DFT results

r²SCAN gives a neutral Ge vacancy (site 1 of 3) in SiGe₇ (space group P4̄2m) ((001)-oriented, in-plane biaxial strain of -1.5%, supercell size 32 atoms) a computed gap between filled and empty levels of 0.000 eV.

PBE0 predicts that N at the S position (next to 3 Hf) in HfSnS₄ (space group P3̄m1) (substitution level 1/16) has a computed gap between filled and empty levels of 0.000 eV.

HSE06 predicts that a neutral Sb vacancy (site 2 of 5) in Al₆Sb₅As (space group Pm) (24 atoms/cell) has a computed gap between filled and empty levels of 0.000 eV.

HSE06+D3(BJ) predicts that BiSb3Se3Te3 (space group Cm) (remark: doubtful: the step to a band edge, which was taken from another method's bands, may not hold here) has a computed gap between filled and empty levels of 0.000 eV.

PBE predicts that Ga at the Hf position in HfSSe (space group P3m1) (25% Ga-doped, under +1% (0001) epitaxial strain) has a computed gap between filled and empty levels of 0.000 eV.

LDA gives Sn at the In position in InGa₃Se₄ (space group P3m1) (substitution level 1/4) a computed gap between filled and empty levels of 0.000 eV.

vdW-DF-C09 gives a neutral P-on-Ta antisite in TaNb3P4 (space group C2) (32-atom cell) a computed gap between filled and empty levels of 0.000 eV.

PBE predicts that P at the Te position (site 6 of 6) in As₂SbTe₃ (space group P3m1) (substitution level 1/18) has a computed gap between filled and empty levels of 0.000 eV.